First-principles data

r2SCAN gives ordered BeTe0.5Se0.5 in I-42d, tetragonal a rms displacement along one axis at 0 K (Be) of 0.068 Å, a rms displacement along one axis at 0 K (Te) of 0.035 Å and a rms displacement along one axis at 0 K (Se) of 0.039 Å.

r2SCAN predicts that η-carbide-type Ti3Zn3O has a rms displacement along one axis at 0 K (Ti) of 0.042 Å, a rms displacement along one axis at 0 K (Zn) of 0.041 Å and a rms displacement along one axis at 0 K (O) of 0.052 Å.